DFT results

Compound & System & Functional & Remark & Core-level Ga 2p binding-energy shift (relative to its element's mean in the defect-free film) [eV] \\
\hline
amorphous InGaZnO$_4$ generated with a cooling rate of 3 K/ps & Ga atom (neighbours O at 1.82, 1.85 and 1.85 Å; H at 1.66 Å; nearest metal Zn at 3.02 Å; 1.66 Å from the defect) at an O vacancy holding two H (charge +2; as one H on metal and a hydroxyl; the missing O was bonded to 1 In, 1 Ga and 1 Zn; nearest metals In at 2.0 Å, Ga at 2.0 Å, Zn at 2.5 Å, Zn at 2.9 Å and Ga at 2.9 Å) & HSE06 ΔSCF on r2SCAN geometries & not checked against measurements; a learned potential made the glass; without the cell's charged background, about 0.2 eV higher per unit of positive charge & 0.40 \\